First-principles data

Within PBE, InGaS3 in R-3 (-0.75% uniaxial strain along [0001]) is found to have a volume of 21 Å³ per atom. NbZrSi2O8 in I-4 was studied in PW91 (remark: doubtful: it includes the strain energy of another functional's geometry), where its formation energy equals -2.8 eV per atom. Within PBE+D3(BJ), Al₄Te₂SeS in #156 (remark: without LO-TO splitting) is found to have a highest zone-center phonon of 456 cm⁻¹. InGa₂As₂Sb in #156 (+1.2% strain applied along the [1-100] axis) was studied in PBEsol, where its mean transverse strain equals -0.303 %. CsRbPb2I6 in P4/mmm was studied in PBE+D3(BJ) (remark: doubtful: it includes the strain energy of another functional's geometry), where its formation energy equals -1.2 eV per atom. In2AlAs3 in Imm2 (on the lattice of In2AlP3) was studied in PBE0@PBE, where its computed band gap equals 2.3 eV. SrPbTi₂O₆ in #225 was studied in PW91, where its shear modulus (Hill average) equals 107.9 GPa, its Young's modulus (Hill average) equals 270.7 GPa, its elastic constant C11 equals 319.1 GPa, its elastic constant C12 equals 116.3 GPa and its elastic constant C44 equals 112.4 GPa. Within PBE+U, CsCo2F5 in Imma is found to have a largest spin moment on one atom of 2.790 μB.